r²SCAN+D3(BJ) predicts that MgHfO3 [R-3] has a conduction-band effective mass of 2.14 m0. r²SCAN gives potassium indium double tungstate [P-3m1, #164] (remark: doubtful) a conduction-band effective mass of 2.64 m0. r²SCAN+D3(BJ) predicts that GeSSe [P2<sub>1</sub>/c, #14] has a conduction-band effective mass of 0.69 m0. r²SCAN gives Sc2ZnSiO6 [R3] a conduction-band effective mass of 0.57 m0. r²SCAN gives Sr2RuTlO6 [Fm-3m] (remark: not the ground state) a conduction-band effective mass of 0.25 m0. r²SCAN gives KScS<sub>2</sub> [P-3m1, #164] a conduction-band effective mass of 0.86 m0. rVV10 predicts that InAt3 [C2/m] (remark: doubtful) has a conduction-band effective mass of 0.08 m0. r²SCAN gives Ba<sub>4</sub>As<sub>2</sub>ClBr [P2/m, #10] (remark: doubtful) a conduction-band effective mass of 0.47 m0. LDA (VWN) gives Ba<sub>2</sub>ZnTe<sub>2</sub>F<sub>2</sub> [P-4m2, #115] a conduction-band effective mass of 0.24 m0. r²SCAN gives KMgBiBr<sub>6</sub> [P312, #149] (remark: doubtful) a conduction-band effective mass of 1.03 m0. optB86b-vdW predicts that SnSiO<sub>4</sub> [Pnc2, #30] has a conduction-band effective mass of 0.27 m0. HSE gives Zn<sub>4</sub>Mg<sub>2</sub>Se<sub>4</sub>TeS [Cm, #8] a conduction-band effective mass of 0.17 m0. BLYP predicts that Rb<sub>3</sub>KS<sub>2</sub> [P-4m2, #115] has a conduction-band effective mass of 0.35 m0. HSE06+D3(BJ) gives Lu<sub>2</sub>BrClI<sub>4</sub> [Pm, #6] a conduction-band effective mass of 0.77 m0. GGA-PBEsol predicts that B<sub>5</sub>P<sub>2</sub>AsSb<sub>2</sub> [C2, #5] (remark: doubtful) has a conduction-band effective mass of 0.29 m0. HSE predicts that Na2CdPbS2Se2 [Fmm2] has a conduction-band effective mass of 0.25 m0.